| compound | symmetry | case | method | remark | work function Φ [eV] |
|---|---|---|---|---|---|
| europium ruthenium arsenide EuRu₂As₂ | - | slab cut parallel to the (101) plane, about 8 Å thick, with P for the outermost As | PBEsol | - | 4.6 |
| B19 AuTi (100) | Pmma, orthorhombic | 18.4 Å film | HSE12s | doubtful: the cells may be in different spin or electronic states, so their differences needn't come from the stated change | 4.0 |